First-principles data

When Ni at the coincidence interface of Mo(110) with N-terminated wurtzite AlN(000-1) (one solute atom per 0.84 nm², matched at 6:5 surface cells, rotated by 19.5°, AlN strained by 1.4% and -0.6%) is calculated with r2SCAN (remark: not checked against measurements; an idealized interface, with no sites tried inside the AlN), the segregation energy at the most stable site, relative to a substitutional site in bulk Mo (negative = favorable segregation) is -1.02 eV.

When Hf at the coincidence interface of Mo(110) with N-terminated TiN(111) (substituting on the most open Mo site, one solute atom per 0.98 nm², matched at 14:13 surface cells, rotated by 0.8°, TiN strained by 0.2% and -2.7%) is calculated with r2SCAN (remark: not checked against measurements; an idealized interface, with no sites tried inside the TiN), the segregation energy ΔE_seg from a bulk Mo substitutional site (negative if bound) is -0.07 eV.